Compound, Space group, Functional, Result
Zr3Ti4, "P63/m, hexagonal", r²SCAN, interband ε_2 at 0.5 eV 61; interband ε_2 at 0.75 eV 74; interband ε_2 at 1 eV 54; interband ε_2 at 1.25 eV 41; interband ε_2 at 1.5 eV 37; interband ε_2 at 2 eV 29
NdRu4Sb12, "Im-3, cubic", r²SCAN, interband ε_2 at 3 eV 24; interband ε_2 at 5 eV 12
Ca2Pt3ZnAl4, "P-4m2, tetragonal", r²SCAN, interband ε_2 at 0.5 eV 78; interband ε_2 at 0.75 eV 50; interband ε_2 at 1 eV 46; interband ε_2 at 1.25 eV 37; interband ε_2 at 1.5 eV 21; interband ε_2 at 2 eV 14
VCuSi2, "P4/nmm, tetragonal", r²SCAN, interband ε_2 at 3 eV 17; interband ε_2 at 5 eV 17
NbPd12Al3, "P4/mmm, tetragonal", r²SCAN, interband ε_2 at 0.5 eV 53; interband ε_2 at 0.75 eV 39; interband ε_2 at 1 eV 34; interband ε_2 at 1.25 eV 36; interband ε_2 at 1.5 eV 39; interband ε_2 at 2 eV 35
ScZnAl2, Cmcm, r²SCAN, interband ε_2 at 0.5 eV 46; interband ε_2 at 0.75 eV 37; interband ε_2 at 1 eV 32; interband ε_2 at 1.25 eV 31; interband ε_2 at 1.5 eV 28; interband ε_2 at 2 eV 27
Sc2Cu4Zn3, "C2/m, monoclinic", r²SCAN, interband ε_2 at 0.5 eV 85; interband ε_2 at 0.75 eV 53; interband ε_2 at 1 eV 33; interband ε_2 at 1.25 eV 28; interband ε_2 at 1.5 eV 21; interband ε_2 at 2 eV 12
Zr2NiZn3, "P63/mmc, hexagonal", r²SCAN, interband ε_2 at 0.5 eV 62; interband ε_2 at 0.75 eV 58; interband ε_2 at 1 eV 45; interband ε_2 at 1.25 eV 33; interband ε_2 at 1.5 eV 28; interband ε_2 at 2 eV 17
ScMg4Pd15, "P4/mmm, tetragonal", r²SCAN, interband ε_2 at 0.5 eV 67; interband ε_2 at 0.75 eV 40; interband ε_2 at 1 eV 24; interband ε_2 at 1.25 eV 17; interband ε_2 at 1.5 eV 17; interband ε_2 at 2 eV 18
Ca2AgAu3Zn4, "P-4m2, tetragonal", r²SCAN, interband ε_2 at 0.5 eV 113; interband ε_2 at 0.75 eV 71; interband ε_2 at 1 eV 42; interband ε_2 at 1.25 eV 25; interband ε_2 at 1.5 eV 20; interband ε_2 at 2 eV 9.2
Y2Pt4CuAl3, "P-4m2, tetragonal", r²SCAN, interband ε_2 at 0.5 eV 96; interband ε_2 at 0.75 eV 56; interband ε_2 at 1 eV 37; interband ε_2 at 1.25 eV 26; interband ε_2 at 1.5 eV 24; interband ε_2 at 2 eV 14
Pr2Bi, "I4/mmm, tetragonal", r2SCAN+rVV10, interband ε_2 at 3 eV 11; interband ε_2 at 5 eV 12
Y2TaIr4Ga3, "P-4m2, tetragonal", r²SCAN, interband ε_2 at 0.5 eV 40; interband ε_2 at 0.75 eV 44; interband ε_2 at 1 eV 29; interband ε_2 at 1.25 eV 22; interband ε_2 at 1.5 eV 26; interband ε_2 at 2 eV 18
Sc2NiAuC, "P4/mmm, tetragonal", r²SCAN, interband ε_2 at 0.5 eV 31; interband ε_2 at 0.75 eV 27; interband ε_2 at 1 eV 20; interband ε_2 at 1.25 eV 16; interband ε_2 at 1.5 eV 15; interband ε_2 at 2 eV 14
In2Ga4Sn, "Cmmm, orthorhombic", r²SCAN, interband ε_2 at 3 eV 4.9; interband ε_2 at 5 eV 1.2
ScRh2Ga3, "Cmcm, orthorhombic", r²SCAN, interband ε_2 at 0.5 eV 42; interband ε_2 at 0.75 eV 43; interband ε_2 at 1 eV 40; interband ε_2 at 1.25 eV 28; interband ε_2 at 1.5 eV 24; interband ε_2 at 2 eV 14